crystal, symmetry, case, theory, result
tetragonal Ba2SeH2, #139, -0.5% biaxial strain parallel to (100), r2SCAN, lowest zone-centre optic mode frequency (negative when imaginary) 72.92 cm^-1
SnSi3Ge6, Cm, +2.25% shear strain between [010] and [100], HSE06, lowest zone-centre optic mode frequency (negative when imaginary) 71.61 cm^-1
rock-salt zirconium mononitride, #225, -1.6% biaxial strain parallel to (111), AM05, lowest zone-centre optic mode frequency (negative when imaginary) 512.5 cm^-1
Cd2Mg2ZnSe5, R3m, -, PBEsol, lowest zone-centre optic mode frequency (negative when imaginary) 26.26 cm^-1
monoclinic HfPt2S2Se4, #12, -, HSE06+D3(BJ), lowest zone-centre optic mode frequency (negative when imaginary) -28.39 cm^-1
YTeO, Cmce, -, PBEsol, lowest zone-centre optic mode frequency (negative when imaginary) 42.88 cm^-1
trigonal Sr3SSe2, #164, under 1 GPa pressure, r2SCAN+D3(BJ), lowest zone-centre optic mode frequency (negative when imaginary) 85.48 cm^-1; average electronic part of the relative permittivity 4.633; mean long-wavelength refractive index 2.153; double refraction (ne − no) -0.002
monoclinic MgLa2TiO6, #12, +1.2% axial strain in the [001] direction, r2SCAN, lowest zone-centre optic mode frequency (negative when imaginary) 80.55 cm^-1; average electronic part of the relative permittivity 4.856; mean long-wavelength refractive index 2.204
Mn5Si, R32, -, PBEsol, lowest zone-centre optic mode frequency (negative when imaginary) 105.0 cm^-1
tetragonal YAsTe, #129, under 4.5 GPa pressure, HSE06, lowest zone-centre optic mode frequency (negative when imaginary) -121.2 cm^-1
CdSn2I6, C2/m, +1% uniaxial strain along [100], rVV10, lowest zone-centre optic mode frequency (negative when imaginary) 19.08 cm^-1
tetragonal TiPtO4, #109, -, SevenNet-l3i5 (machine-learned potential), lowest zone-centre optic mode frequency (negative when imaginary) 95.87 cm^-1
orthorhombic Sc2B3N5, #44, -, PBEsol, lowest zone-centre optic mode frequency (negative when imaginary) 135.5 cm^-1
IrO2, P42/mnm, +2% uniaxial strain along [100], PBEsol, lowest zone-centre optic mode frequency (negative when imaginary) 179.4 cm^-1
rhombohedral Cd5SSe3Te, #160, +2.4% axial strain in the [11-20] direction, Stillinger-Weber (force field), lowest zone-centre optic mode frequency (negative when imaginary) 37.78 cm^-1
titanite-type CaSi2O5, C2/c, -, r2SCAN, lowest zone-centre optic mode frequency (negative when imaginary) 115.4 cm^-1; average electronic part of the relative permittivity 3.095; mean long-wavelength refractive index 1.759
hexagonal Mn3Ge, -, -, PBEsol, lowest zone-centre optic mode frequency (negative when imaginary) 130.5 cm^-1
monoclinic ScGaN2, #10, -2.4% biaxial strain parallel to (100), r2SCAN, lowest zone-centre optic mode frequency (negative when imaginary) 82.93 cm^-1
rhombohedral ZnAl2HfO6, #146, -, MACE-MPA-0 (machine-learned potential), lowest zone-centre optic mode frequency (negative when imaginary) 130.9 cm^-1
monoclinic La4In4SeS, #12, -, r2SCAN, lowest zone-centre optic mode frequency (negative when imaginary) 55.92 cm^-1
tetragonal Li2HfZn3, #123, -, PET-OMAD-S (machine-learned potential), lowest zone-centre optic mode frequency (negative when imaginary) 85.67 cm^-1
2H-barium nickelate, #194, -0.75% biaxial strain parallel to (10-10), r2SCAN, lowest zone-centre optic mode frequency (negative when imaginary) 42.36 cm^-1; average electronic part of the relative permittivity 5.564; mean long-wavelength refractive index 2.359
orthorhombic BeCd2O3, #44, -, HSE06, lowest zone-centre optic mode frequency (negative when imaginary) -45.38 cm^-1
orthorhombic Sr2NiP, #38, -, PBEsol, lowest zone-centre optic mode frequency (negative when imaginary) 86.86 cm^-1; e-ph coupling constant 0.658; electron MFP at 300 K 2.421 nm
cubic CdHe2SnF6, #225, -, r2SCAN, lowest zone-centre optic mode frequency (negative when imaginary) 11.74 cm^-1; average electronic part of the relative permittivity 2.033; mean long-wavelength refractive index 1.426; double refraction (ne − no) 0.000
rhombohedral Ga3Al2N4Sb, #160, -, r2SCAN, lowest zone-centre optic mode frequency (negative when imaginary) 38.01 cm^-1
CdMgPtSb, F-43m, -, N12, lowest zone-centre optic mode frequency (negative when imaginary) 39.30 cm^-1
hexagonal YCu2Zn3, #191, -, SevenNet-l3i5 (machine-learned potential), lowest zone-centre optic mode frequency (negative when imaginary) 57.34 cm^-1
cubic NbIrTiAl, #216, at the lattice parameters of NbIrCuAl, PBEsol, lowest zone-centre optic mode frequency (negative when imaginary) 172.2 cm^-1
CoAsO4, C2/m, at 6 GPa, HSE06+D3(BJ), lowest zone-centre optic mode frequency (negative when imaginary) 254.1 cm^-1
orthorhombic YWO4, #65, -1% biaxial strain parallel to (001), r2SCAN, lowest zone-centre optic mode frequency (negative when imaginary) -43.15 cm^-1
tetragonal Hf2MnAu, #123, -, HSE06, lowest zone-centre optic mode frequency (negative when imaginary) 86.33 cm^-1